Relaxed structures from a DFT study of S on O's site next to Sr on Hf's site in HfO2 (P21/c); on the O site with 3 Hf at a mean 2.08 Å

They can include metastable forms, forms that only their symmetry keeps from distorting, and reference structures, such as a clean host or a free molecule. Many lattices were held, and may come from another functional. Learned potentials proposed many of the starting structures, and made any amorphous part.

A supercell with the defect (47 Hf, 95 O, 1 S and 1 Sr atoms, charge -1, net moment 1 μB), relaxed in HSE06:
144
Lattice="-4.2489 10.3633 -5.2169 4.2489 10.3633 5.2169 11.0918 -5.1816 -5.2374" pbc="T T T"
Hf 7.513 5.191 -8.881
O 6.057 6.482 -7.867
O 6.583 3.79 -7.706
O 6.59 9.066 -7.689
O 8.431 0.846 -7.025
O 3.32 6.014 -6.994
O 8.46 11.227 -7.02
O 8.361 5.864 -6.913
Hf 5.065 10.144 -6.756
Hf 5.036 4.974 -6.707
Hf 7.286 2.349 -6.289
Hf 2.183 7.559 -6.294
Hf 7.29 7.58 -6.342
O 9.038 -1.77 -6.053
O 9.031 3.422 -6.082
O -1.157 8.562 -6.055
O 9.021 8.655 -6.059
O 3.905 3.432 -6.009
O 3.908 8.631 -6.032
O 10.843 1.322 -5.375
O 10.823 6.44 -5.375
O 5.729 11.609 -5.352
O 5.726 1.248 -5.33
O 0.627 6.433 -5.323
O 5.717 6.435 -5.31
O 0.652 11.647 -5.31
O 10.83 11.596 -5.35
O 10.726 -4.088 -5.203
O 6.209 3.925 -5.109
O 1.112 9.114 -5.106
O 6.213 9.095 -5.113
O 11.186 -1.107 -5.043
O 8.038 1.731 -4.419
O 2.926 6.927 -4.4
O 8.029 6.934 -4.434
O 2.944 12.103 -4.418
O 8.001 12.079 -4.431
Hf 9.768 2.81 -4.175
Hf 9.756 7.992 -4.167
Hf 9.698 13.113 -4.17
Hf 4.669 13.171 -4.151
Hf 9.767 -2.392 -4.133
Hf 4.633 2.808 -4.122
Hf -0.484 8.005 -4.148
Hf 4.649 7.983 -4.142
Hf -0.161 13.307 -4.109
Hf 6.868 0.205 -3.701
Hf 11.994 0.262 -3.717
Hf 1.727 5.398 -3.694
Hf 6.876 5.409 -3.715
Hf 11.98 5.396 -3.717
Hf 1.784 10.58 -3.697
Hf 6.852 10.559 -3.703
Hf 11.959 10.563 -3.716
Hf 6.875 15.755 -3.707
O 8.6 4.337 -3.465
O -1.67 9.556 -3.476
S -2.431 12.52 -3.459
O 8.566 -0.875 -3.427
O 3.465 4.319 -3.399
O 3.499 9.51 -3.427
O 8.59 9.509 -3.446
O 3.541 14.705 -3.422
O 8.593 14.674 -3.423
O 10.415 1.354 -2.751
O 10.412 6.517 -2.757
O 5.307 1.338 -2.722
O 5.327 6.542 -2.725
O 0.176 6.576 -2.725
O 0.264 11.725 -2.712
O 5.306 11.695 -2.746
O 10.388 11.684 -2.735
O 5.313 16.878 -2.73
O 0.545 3.998 -2.648
O 5.822 -1.351 -2.519
O 10.891 3.847 -2.535
O 5.798 3.858 -2.516
O 5.794 9.035 -2.501
O 10.878 9.018 -2.521
O 0.656 9.059 -2.516
O 5.814 14.191 -2.515
O 0.757 14.253 -2.478
O 2.515 0.641 -1.809
O 7.603 0.867 -1.821
O 2.478 6.029 -1.787
O 7.61 6.038 -1.815
O 12.701 6.026 -1.822
O 2.52 11.226 -1.799
O 7.603 11.215 -1.811
O 2.534 16.403 -1.785
Hf 4.231 -0.231 -1.554
Hf 9.336 4.972 -1.56
Hf -0.929 4.98 -1.53
Hf 4.249 5.005 -1.531
Hf -0.89 10.139 -1.536
Hf 9.327 10.143 -1.547
Hf 4.232 10.154 -1.523
Hf 4.255 15.317 -1.528
Hf -0.897 15.355 -1.54
Hf 6.465 2.39 -1.112
Hf 11.527 2.382 -1.117
Sr 1.348 2.462 -1.11
Hf 1.321 7.572 -1.103
Hf 6.451 7.57 -1.093
Hf 11.559 7.553 -1.107
Hf 1.344 12.732 -1.066
Hf 6.432 12.727 -1.086
Hf 1.334 17.909 -1.082
O 8.212 3.427 -0.853
O 13.25 3.443 -0.831
O 3.057 8.641 -0.823
O 8.184 8.617 -0.849
O 3.061 13.817 -0.812
O 3.352 3.48 -0.693
O 9.987 6.424 -0.143
O 4.883 6.463 -0.104
O 4.883 11.624 -0.15
O 10.482 3.927 0.09
O 5.605 4.002 0.133
O 0.226 9.135 0.083
O 5.359 9.105 0.111
O 10.481 9.111 0.079
O 0.229 14.279 0.097
O 5.376 14.285 0.073
O 0.221 19.361 0.105
O 7.213 6.936 0.788
O 12.252 6.928 0.811
O 2.033 6.968 0.802
O 2.041 12.086 0.796
O 7.161 12.098 0.833
O 2.047 17.271 0.825
Hf 3.786 7.997 1.081
Hf 8.946 7.987 1.06
Hf 3.783 13.17 1.081
Hf 6.085 5.464 1.541
Hf 6.017 10.558 1.553
O 2.772 4.528 1.725
O 7.788 9.483 1.736
O 2.582 9.476 1.796
O 2.513 14.637 1.805
O 4.342 11.611 2.382
O 4.483 6.544 2.512
O 4.908 9.009 2.721
Hf 3.354 10.158 3.68
